Calculated properties

- PbHf3Si4O16 (P-4m2), (100) surface: r2SCAN+rVV10 IE (semilocal DFT) 8.24 eV, semilocal electron affinity χ = E_vac − E_C 5.81 eV
- BaBiO6PbSb (R3): HSE theoretical E_g (direct) 3.71 eV, theoretical fundamental gap including spin–orbit effects 2.78 eV
- Ba3Sb2O8 (R-3m): r²SCAN heat of formation -2.33 eV/atom
- S3Sr2Y (P-3m1): r2SCAN+rVV10 ρ 4.05 g cm⁻³, energy above the convex hull of competing phases 28 meV/atom, E_coh 5.31 eV/atom, density of states at the Fermi energy 0.23 per eV per atom